Simulation summary

| formula | space group | case | functional | remark | result |
|---|---|---|---|---|---|
| ordered CuIn0.5Al0.5Te2 | I-42m, no. 121 | substitutional Mg impurity at the In site | HSE06 | - | E(0/−) - E_VBM 0.05 eV; E_CBM - E(0/−) 1.15 eV |
| HgZnS2 | Cm | Li on Hg's site, site 2a at 0 0 0, in the growth that favours it most | r2SCAN with HSE06 band edges | - | defect formation energy of the +1 charge state for EF at the valence band edge 0.51 eV; defect formation energy of the -1 charge state for EF at the valence band edge 0.85 eV |
| diamond cubic Si | Fd-3m | Au on Si's site next to In on Si's site | HSE06 | at or just beyond a band edge in HSE06 | E(2+/+) - E_VBM -0.09 eV; E_CBM - E(2+/+) 1.23 eV |
| Ca5P8 | C2/m, no. 12 | substitutional O impurity at the P site, 4i, frac. coords. 0.28 0 0.74, growth conditions minimizing the defect's E_form | r2SCAN with HSE06 band edges | - | defect formation energy with EF halfway between the VBM and CBM 1.19 eV |
| rock-salt MgS | Fm-3m | N on S's site, in the growth that favours it most | r2SCAN with HSE06 band edges | - | defect formation energy with EF halfway between the VBM and CBM 1.20 eV |
| thortveitite-type zinc diphosphate | - | substitutional N impurity at the O site, 2c site (0, 0, 0.5), most favorable growth conditions for this defect | r2SCAN with HSE06 band edges | - | defect formation energy of the +1 charge state for EF at the valence band edge 2.04 eV; defect formation energy of the 0 charge state for EF at the valence band edge 2.21 eV; defect formation energy of the -1 charge state for EF at the valence band edge 4.04 eV |
| SrCaCoF7 | Pnma, no. 62 | (100) facet, top layer F, then CaF4, from the bulk band edges | r2SCAN+U | - | ionization energy 8.7 eV |
| ZrP2O7 | Pnnm | S on O's site, site 8h at 0.2 0.93 0.27 | r2SCAN with HSE06 band edges | further charges may be stable; The perfect crystal gains by a distortion that a defect or a carrier set off in another calculation, so it is probably unstable at 0 K, and these numbers are for the undistorted form | zero-phonon line for electron capture in charge state +1 4.59 eV; relaxation energy for electron capture in charge state +1 1.14 eV; mean phonon energy ħω for electron capture at q = +1 79 meV; lower limit on the Huang–Rhys factor for electron capture by a center of charge +1 14.4; classical activation energy for non-radiative electron capture by a centre of charge +1 2.62 eV; peak emission energy Eem for electron capture at charge +1 (if radiative) 3.45 eV |
| Gd11Y5O24 | C2 | (110) surface, ending in GdO3 over 2 Gd and YO3, from the bulk band edges | HSE06 | - | ionization energy 5.6 eV |
| Ba2Ge | Pnma, no. 62 | substitutional La impurity at the Ba site, Wyckoff 4c, x = 0.15, y = 0.25, z = 0.58 | r2SCAN with HSE06 band edges | further charges may be stable | E(+/0) - E_VBM 0.31 eV; E_CBM - E(+/0) 0.00 eV |
| chromium dibromide | C2/m, no. 12 | (20-1) facet, top layer Br, then Cr | r2SCAN+U+rVV10 | - | directionally averaged tensile surface stress 0.1 N/m |
| LiBaAs | P-6m2, no. 187 | substitutional Eu impurity at the Li site | r2SCAN+rVV10 with HSE06 band edges | further charges may be stable | E(+/0) - E_VBM 0.68 eV; E_CBM - E(+/0) 0.54 eV |